Simulation summary

Compound  Space group  Theory  Remark  Formation energy [eV/atom]
Li2GeO3  Cmc21  PBE  doubtful: it includes the strain energy of another functional's geometry  -1.93
Au₄In₇Sn  P4̄3m  r2SCAN+D3(BJ)  doubtful: it includes the strain energy of another functional's geometry  -0.26
ordered Sn₀.₅Ge₀.₅O₂  F4̄3m  MACE-MPA-0 (machine-learned potential)  -  -1.51
Pb₂HgI₆  P3m1  SevenNet-l3i5+D3(BJ) (machine-learned potential)  -  -0.79
ordered In₀.₂₅Ga₀.₅Al₀.₂₅As  Pm  LDA  -  -0.33
Hf₃Cr₃C₄  P3m1  PBEsol  -  -0.36
ordered Ge₀.₂Si₀.₈C  R3m  SCAN  doubtful: it includes the strain energy of another functional's geometry  -0.18
NbAlN₂  P6̄  SevenNet-l3i5 (machine-learned potential)  -  -0.82
NaH₂Sb₃O₉  P1̄  LAK  doubtful: it includes the strain energy of another functional's geometry  -1.47
Cr3TaCN3  P3m1  PBEsol  -  -0.58
Ga2PSb  R3m  r2SCAN+D3(BJ)  doubtful: it includes the strain energy of another functional's geometry  -0.27
Fe₄C  Pm3̄m  PET-OMat-S (machine-learned potential)  -  0.10
Fe6CoPtNi2  P4mm  MACE-MPA-0 (machine-learned potential)  -  -0.03
TiCoCuSb  I4₁/amd  PBE  -  -0.12
BaPbSn2O6  P4/mmm  PBEsol  -  -1.86
ordered PbTe₀.₅Se₀.₅  P4/mmm  r2SCAN+rVV10  -  -0.56
Sc₄Te  P4̄2₁c  PBE  doubtful: it includes the strain energy of another functional's geometry  -0.37
LiSbTe₂  R3̄m  PBEsol  -  -0.44
ordered W₀.₅Mo₀.₅N  P6₃/mmc  LDA  -  -0.92
VMoCl₆  P3̄1m  vdW-DF-cx  -  -1.27
NbW2Mo  Pmmm  PBEsol  -  -0.08
Mn₂Ni₄PbGa  R3̄m  vdW-DF-cx  doubtful: it includes the strain energy of another functional's geometry  0.00
WPtSi  Pnma  r2SCAN+D3(BJ)-ATM+SOC  doubtful: it includes the strain energy of another functional's geometry  -0.27
YSc6GaN8  Pm  PBE  doubtful: it includes the strain energy of another functional's geometry  -1.60